Simulation summary

| Formula | Symmetry | Functional | Remark | Highest phonon wavenumber at q = 0 (without LO–TO splitting) [1/cm] |
|---|---|---|---|---|
| Mg4LaCd | P4/mmm | PET-OMAD-S (machine-learned potential) | without LO-TO splitting | 235 |